Calculated properties

We ran RPBE//rev-vdW-DF2 on the reaction Cu(hfac)(cod)* → Cu(cyclo[CCH₂CH₂CHCHCH₂CH₂CH])(hfac)* + H* on Al-terminated θ-CuAl₂(001) precovered with 1.6 CH₃CH(CH₂)CH₃ per nm² (1.83 nm² cell, cod: 1,5-cyclooctadiene, hfac: hexafluoroacetylacetonate) (remark: the surface itself rearranges; an adsorbed state may be short-lived; it may split as it lands; the layer has a lower arrangement that the search missed; the barrier may be too high, as the path starts above the reactants' lowest state; the barrier may be too low, as DFT didn't follow the whole path) and found that its activation energy from the adsorbed reactant is 0.89 eV.

We ran r²SCAN+rVV10 on octafluorocyclobutane adsorbed on bare Ta(110) (coverage 0.81 × 10¹⁴ cm⁻², molecular state) and found that its deformation energy of the surface is 0.00 eV, its ΔE_def of the adsorbate is 0.01 eV, its adsorbate-slab interaction energy, excluding deformation energies is -0.37 eV and its nonlocal dispersion contribution to the adsorption energy is -0.31 eV.

We ran optB86b-vdW on r²SCAN geometries on vacancy-mediated migration of niobium in dinickel silicide (space group Pnma) (substitutional on the Ni site, paired with a Ni vacancy, b < a < c setting) (remark: the same calculation in r2SCAN missed its lab check) and found that its diffusion activation energy at constant vacancy concentration is 1.51 eV.

We ran harmonic transition-state theory on RPBE//rev-vdW-DF2 on the reaction Rh(MeCp)(chd)* → Rh(cyclo[C(CH2)CHCHCHCH])(chd)* + H* on Rh(211) precovered with 11.2 H per nm² (1.78 nm² cell, chd: 1,3-cyclohexadiene) (remark: an adsorbate's ring lies on the surface, and has nearly left its metal; the saddle has no imaginary mode on a rigid slab; may be too fast, as any rise to the separated fragments isn't counted; the reactant is unbound in this method, so this means little) and found that its log10 kf(200 °C) in s⁻¹ is 4.7, its log10 kf(300 °C) in s⁻¹ is 6.0 and its log10 kf(400 °C) in s⁻¹ is 6.9.

When the point defect Y_Si in niobium disilicide (space group P6₂22) (element-rich limits at μi = μi(pure element) or where a vacancy formation energy reaches zero, other compounds neglected) is calculated with optB86b-vdW on r²SCAN geometries (remark: not checked against measurements), the Y impurity formation energy in the Nb-rich limit, referenced to bulk Y is 1.78 eV and the Y impurity formation energy in the Si-rich limit, referenced to bulk Y is 2.58 eV.

We ran hybrid DFT (HSE06) on an O vacancy with 2 N in place of 2 O beside it near the interface of amorphous HfO₂ on amorphous InGa₃Zn₂O₈ (within non-crystalline InGa₃Zn₂O₈, 0.7 Å from interface no. 1) (remark: one site in one model; involves a charge at which two N have bonded as N2 or its anion; the defect moves or rebonds away from this site) and found that its net magnetic moment (spin only) in charge state +5 is 1 μ_B and its highest Hirshfeld atomic spin density, on N, q = +5 is 0.54 μ_B.

When magnesium diffusing interstitially in vanadium aluminum carbide (space group P6₃/mmc) is calculated with PBEsol on r²SCAN geometries (remark: not checked against measurements; a structure wasn't relaxed in its final electronic state), the migration barrier within the (001) plane is 0.38 eV, the upper bound on the 3D migration barrier is 7.16 eV, the highest saddle-point energy along the Mg diffusion path relative to bulk Mg is 5.02 eV, the E_int − E_min, with E_int for the true interstitial and E_min for the lowest-energy form, on a host site is 0.18 eV and the interstitial migration energy Em along a path that never takes a substitutional site is 0.20 eV.

When Ni at the Ir(111)/TaN(0001) coincidence interface with Ta-terminated WC-type TaN (one solute atom per 1.02 nm², with TaN strained 2.7% and 2.7% to fit a 16:13 surface-cell match at 13.9° rotation) is calculated with DFT (r2SCAN) (remark: not checked against measurements; an idealized interface, with no sites tried inside the TaN), the energy change on moving the solute from a substitutional site in bulk Ir to the most stable segregation site is -0.31 eV.

We ran BEEF-vdW on rev-vdW-DF2 geometries on an ordered monolayer of the alkyne C14H26 (R-C≡CH → RCC* + ½ H2, R = dodecyl) on bare Ag(111) (3.97 molecules per nm², 2 per cell) (remark: not checked against measurements) and found that its average reaction energy per adsorbate (uncoated surface and gas as reference, negative = favourable) is -0.37 eV and its work function of the surface without the monolayer is 4.67 eV.

We ran r²SCAN ΔSCF on HSE06 geometries on a Si atom (bonded to 3 O at 1.63 to 1.65 Å and 1 B at 2.02 Å; bonded to the added B; 0.3 Å into the Si from the interface) at a Si dangling bond (backed by three Si, a model of the Pb1 centre) with B in place of the Si (charge -1; spin moment 1 μB; 1.0 Å into the Si from the interface) in a stack of SiO₂-covered Si(001) (remark: atoms' shifts narrowly missed their lab check; one small model of the interface; the mean of any spin-split line; the frozen core made Si's shifts 12% too large in test molecules) and found that its Si 2p binding energy shift with respect to the same atom without the defect is -0.91 eV.

We ran r²SCAN on r²SCAN+rVV10 geometries on an N atom (in a molecule with no bond to the surface; bonded to N and C; accepting an H bond from O) of intact adsorbed benzotriazole on Si(100)-(2×1) slab with one OH at the same end of every dimer in a row and one H at the opposite end (θ = 0.85 nm⁻²) (remark: the surface is metastable, as it has a lower form) and found that its Q_Bader of N (ground state) is -0.63 e.

When the elementary step SiCl₃CH₃* + * → SiCl₂CH₃* + Cl* on Co(0001) is calculated with rev-vdW-DF2 (remark: this method missed its lab check; further bonds break past the saddle), the activation energy from the adsorbed reactant is 0.55 eV and the transition-state energy relative to the gas-phase reactant is 0.08 eV.

We ran rev-vdW-DF2 on the band of the Hf-N stretch of N bonded to two C and Hf (mixed with the rock of CH3 bonded to N; symmetric N-C stretch of CH3 bonded to N; the higher in wavenumber of 2 such; one mode per cell) at the reacting site before the step O-Hf(C5H5)(NMe2)2* → O-HfH(C5H5)(NMe2)* + MeN=CH2 (earlier: HfCp(NMe2)3 binds at O-H and loses NMe2 as HNMe2) on α-cristobalite SiO2(101) with 4.9 single silanols per nm² (1.6 nm² cell) and found that its avg. bond length (stretching bonds) is 2.021 Å.

When F on O's site next to interstitial H in θ-Al2O3 (space group C2/m) (charge -1, spin 1/2, on the O site with 3 Al at a mean 1.83 Å, about C1 symmetry, nucleus: O with 3 Al at 1.76 to 1.79 Å, 1.76 Å from the atom with the most spin) is calculated with r²SCAN on HSE06 geometries (remark: this charge is never the stable one), the CQ(¹⁷O) is 2.77 MHz and the local spin population from Voronoi analysis is 0.079 electrons.

We ran RPBE//rev-vdW-DF2 on the reaction Ni(tmeda)Cl2* → NiCl2* + tmeda* on Ni/Si-terminated NiSi(111) precovered with 2.6 N(CH3)2 per nm² (1.54 nm² cell, tmeda: tetramethylethylenediamine) (remark: an adsorbed state may be short-lived; the path may rise further; only an estimate, as no saddle converged; may be bound too weakly, as this method favours another spin; the reactant is unbound in this method, so this means little) and found that its activation energy from the adsorbed reactant is 0.87 eV.

When the Liᵢ–Ti_Hf pair in monoclinic hafnium oxide (space group P2₁/c) (charge 0, spin 1/2, about C1 symmetry, nucleus: Ti with 7 O at 2.02 to 2.41 Å and 1 Li at 2.31 Å, part of the defect and with the most spin) is calculated with hybrid DFT (HSE06) (remark: transition-metal guests' couplings missed their lab check; the orbital term is left out, and may be large), the A_dip(⁴⁷Ti) (A∥ = A_iso + 2A_dip) is -16.3 MHz.

When Y on B's site in cubic BAs (space group F-43m) (neutral, Y relaxed off the site, like an interstitial beside a vacancy) is calculated with HSE06 (partly with r²SCAN force constants) + T-matrix (remark: not checked against measurements; from a small supercell, whose images affect the defect strongly), the lowest resonance frequency in phonon scattering from the phase shifts, including broad resonances is 2.7 THz.

We ran r²SCAN molecular dynamics on one impact of a neutral 50 eV Ar atom on W(110) without adsorbates (75° off normal, 0 K slab, initial line of flight 1.79 and 1.24 Å from two W atoms of the top layer, depth z positive into the slab from the outermost host atom) (remark: one trajectory, not a mean) and found that its change in potential energy ΔU at t = 0.8 fs is -0.02 eV, its change in potential energy ΔU at t = 5 fs is -0.03 eV, its change in potential energy ΔU at t = 9.2 fs is -0.02 eV, its change in potential energy ΔU at t = 13.4 fs is -0.02 eV, its change in potential energy ΔU at t = 17.6 fs is -0.02 eV and its change in potential energy ΔU at t = 21.8 fs is -0.01 eV.

When Cd on Ga's site next to O on P's site in zinc-blende GaP (space group F-43m) (charge -2, atom: Ga with 3 P at 2.42 to 2.53 Å, 1 Cd at 2.79 Å and 1 O at 2.90 Å, 2.8 Å from the defect) is calculated with r²SCAN ΔSCF (remark: such values missed their lab check, which had only other elements; one k-point can split like atoms by about 0.3 eV), the Ga 2p BE shift vs. pristine crystal is -1.49 eV, the Ga 2p BE shift due to initial-state effects, relative to the perfect lattice is -1.41 eV and the final-state contribution to the Ga 2p core-level shift relative to the perfect crystal is -0.08 eV.

When an O atom (bonded to 2 Ga and 1 Zn; 2.67 Å from the defect) at interstitial H (charge +1; as a hydroxyl; nearest metals Ga at 2.4 Å, Ga at 2.5 Å, Zn at 2.8 Å, Zn at 2.8 Å and Ga at 3.0 Å) in non-crystalline Ga-Zn oxide of metal composition Ga:Zn = 1:1 is calculated with LAK on r²SCAN geometries (remark: such values missed their lab check; a learned potential made the glass), the electric quadrupole coupling constant C_Q of the O-17 nucleus is 4.76 MHz.

When InSb (F-43m) with Se on 6.25% of the Sb sites (9.0×10²⁰ cm⁻³) (periodic array of neutral dopants, at the undoped r2SCAN+rVV10 lattice, no spin-orbit coupling) is calculated with TASK on r²SCAN geometries (remark: not checked against measurements), the impurity scattering potential for electrons (rms matrix element times cell volume) at q = 0.96 Å⁻¹ and 0.72 eV from the conduction band edge is 92 eV Å³.

When an O atom (bonded to 4 In and 1 Zn; 2.60 Å from the defect) at an O vacancy holding one H (charge -1; as H on metal; the missing O was bonded to 2 In and 2 Zn; nearest metals Zn at 1.7 Å, Zn at 1.9 Å, In at 2.4 Å, Zn at 2.5 Å and Ga at 3.2 Å) in In-Ga-Zn oxide (amorphous, 3:1:1 metal atomic ratio) is calculated with LAK on r²SCAN geometries (remark: such values missed their lab check; a learned potential made the glass; it may ionize in a larger cell; metals trap two of the electrons, and in HSE06 such forms are almost never as stable as charge +1; includes a lasting rearrangement of the glass), the electric quadrupole coupling constant C_Q of the O-17 nucleus is -3.11 MHz.

We ran DFT (r2SCAN) on the Cᵢ–Sn_C pair in carbon (space group Fd3̄m) (charge-state-specific ground-state geometry) (remark: depends on the cell's size; the spin is unsure) and found that its ε(+1/0) − Ev is 0.68 eV, its pressure derivative of the (+1/0) level position above the valence-band maximum is 3 meV/GPa and its rate of change with pressure of EC − ET for the (+1/0) level is 2 meV/GPa.

When vacancy-mediated migration of lanthanum in ScAl (space group Pm3̄m) (on the Sc sublattice, in a pair with one Sc vacancy) is calculated with optB86b-vdW on r²SCAN geometries (remark: the same calculation in r2SCAN missed its lab check; the whole cell distorts, so it may depend on the cell's size; may not be converged with the cell's size; an upper bound), the diffusion activation energy at constant vacancy concentration is 1.54 eV.